First-principles data

Sr2HfZrP4 in P-1
functional: GAM
remark: doubtful: it includes the strain energy of another functional's geometry
energy of formation: -0.48 eV per atom

Ag2GeS2Te in Imm2
functional: GGA-PBEsol
energy of formation: -0.16 eV per atom

Sc2InGaO6 in R3, R3 order with 33% unlike pairs
functional: DFT-LDA
remark: doubtful: it includes the strain energy of another functional's geometry
energy of formation: -2.87 eV per atom

Ag3TiF7 in R3m
functional: HSE06 hybrid DFT
remark: doubtful: it includes the strain energy of another functional's geometry
energy of formation: -2.21 eV per atom

Au3PO4 in P-43m
functional: PBEsol+D3(BJ)
energy of formation: -0.45 eV per atom

Sr2TiBiS6 in R-3
functional: GGA-PBEsol
energy of formation: -1.22 eV per atom

Ba2BiO3F in P4/nmm
functional: GGA-PBEsol
energy of formation: -2.35 eV per atom

CdI2-type HfS2
functional: PET-MAD-S 1.6 (machine-learned potential)
remark: doubtful: it includes the strain energy of another functional's geometry
energy of formation: -1.84 eV per atom

CdN4H8Cl2 in C2/m
functional: RPA@r2SCAN
energy of formation: -0.34 eV per atom

Au3Cu3Sn2 in Pmmm
functional: GGA-PBEsol
energy of formation: -0.02 eV per atom

Ti2W7 in P-3m1
functional: GGA-PBEsol
energy of formation: -0.09 eV per atom

Ca2LaNaSe4 in Cmmm
functional: GGA-PBEsol
energy of formation: -1.87 eV per atom

Ba5BiAsO2 in Cm
functional: HSE06 hybrid DFT
energy of formation: -1.79 eV per atom

SrMg2As2O8 in P-3
functional: r2SCAN meta-GGA
energy of formation: -2.33 eV per atom

LaAlO in P4/nmm
functional: DFT-LDA
remark: doubtful: it includes the strain energy of another functional's geometry
energy of formation: -2.06 eV per atom

LiO2 in Fm-3m
functional: r2SCAN meta-GGA
remark: doubtful
energy of formation: 0.15 eV per atom

TaPtSe4 in P2/m
functional: r2SCAN meta-GGA
remark: doubtful: it includes the strain energy of another functional's geometry
energy of formation: -0.57 eV per atom

ordered NaBa0.5Sr0.5BO3 in C2/m, C2/m configuration, 40% heteroatomic pairs
functional: SevenNet-l3i5 (machine-learned potential)
energy of formation: -2.53 eV per atom

C3Br5AuClN in P21/m
functional: MS-B86bl
remark: doubtful: it includes the strain energy of another functional's geometry
energy of formation: 0.25 eV per atom

Au4Li4Ge in I4/mmm
functional: GGA-PBEsol
energy of formation: -0.38 eV per atom

InSe in P6_3/mmc, initial structure: wurtzite
functional: r2SCAN+SOC
remark: doubtful: it includes the strain energy of another functional's geometry
energy of formation: -0.44 eV per atom
lab value: InSe (phase not stated): formation enthalpy = -28.2 kcal/mol, or -0.611 eV/atom (298 K, combustion calorimetry)

Cr2AuN in Pmmn
functional: GGA-PBEsol
remark: not the ground state; doubtful
energy of formation: -0.28 eV per atom

NbNi3Ge2 in P6_3/mmc
functional: GGA-PBEsol
energy of formation: -0.41 eV per atom

Ir7Sn in Fm-3m
functional: PET-OMAD-S (machine-learned potential)
energy of formation: 0.01 eV per atom

Fe5Ni6Ga in C2/m
functional: HSE06 hybrid DFT
remark: doubtful: it includes the strain energy of another functional's geometry
energy of formation: -0.24 eV per atom

VPtTe4 in P2/m
functional: vdW-DF2
energy of formation: -0.26 eV per atom

CoAu3In3Sn in Pmm2, spins ferromagnetic
functional: r2SCAN meta-GGA
remark: doubtful: it includes the strain energy of another functional's geometry
energy of formation: -0.08 eV per atom

Y4PdGa3 in Imm2
functional: r2SCAN meta-GGA
energy of formation: -0.79 eV per atom

Sr2InBi5 in I4/mmm, initial structure: I4/mmm
functional: rVV10
energy of formation: -0.44 eV per atom

NaCuHgSnTe4 in I-4
functional: r2SCAN meta-GGA
energy of formation: -0.34 eV per atom

LaYAl2O6 in R32
functional: SevenNet-l3i5 (machine-learned potential)
energy of formation: -3.29 eV per atom

LuCu2Si in Cmcm
functional: r2SCAN meta-GGA
energy of formation: -0.47 eV per atom